β-Si3N4(0001) with 6.0 OH and 6.0 NH per nm², recoil ejection of N from the surface, kick along the outward normal to the N atom, which has 3 N-Si bonds to the surface and lies 1.18 Å below the highest atom, 1.50 nm² cell at 0 K | r2SCAN | mean length of its N-Si bonds to the surface (before the kick): 1.72 Å | atoms-in-molecules (AIM) charge on the kicked N before the impulse: -2.30 e | mean partial charge from Bader analysis on the silicon attached to it before momentum transfer: 3.11 e